DFT results

GFN1-xTB (tight binding) predicts that a nanosheet of WMoS4 (biaxially strained in plane by +4%) has an E_strain of 34.58 meV/atom and an average in-plane stress (tensile positive) of 4.244 N/m.
AM05 gives lithium metaniobate (No. 99) a computed band gap of 1.89 eV. In the lab, LiNbO3 (R3c) shows a band gap of 4.0 eV (approximate value).
optB88-vdW predicts that MnNiAs2 (P-3m1) (remark: not the ground state) has a computed band gap of 0.00 eV.
MACE-MPA-0+D3(BJ) (machine-learned potential) predicts that indium selenobromide (No. 62) has a ΔH_f of -0.74 eV atom⁻¹.